Simulation summary

## zinc-blende InSb (F-43m), Te on Sb's site
HSE06 + a hydrogenic model with r²SCAN's band mass results
remark: an unsure finite-size correction; spin-orbit coupling matters here, and is left out; this method missed its lab check
ε(1+/0) − E$_v$: 0.36 eV
E$_c$ − ε(1+/0): 0.00 eV
observed: InSb (F-43m): defect level below the conduction band 0.6 meV (for Te, shallow donor)

## monoclinic zirconia (P2$_1$/c, #14), S$_{\mathrm{O}}$, global-minimum configuration found for each charge state
DD-r²SCAN results
remark: not checked against measurements
ε(2+/0) − E$_v$: 2.44 eV
dε(+2/0)/dP, referenced to the VBM: -14 meV/GPa
shift per unit pressure of the (+2/0) trap depth measured from the conduction band edge, E$_C$ − E$_T$: 16 meV/GPa